First-principles data

crystal & symmetry & method & V/N [Å3/atom] \\
\hline
Li2BeSbH & P3m1 & DFT-HSE06 & 16.1 \\
Zr(SO$_4$)(SeO$_3$) & No. 143 & DFT-PBEsol & 16.4 \\